DFT results

1. Co3Al in P4/mmm: r²SCAN with spin-orbit coupling in second variation orbital moment mL of the most magnetic atom calculated with r²SCAN 0.072 μB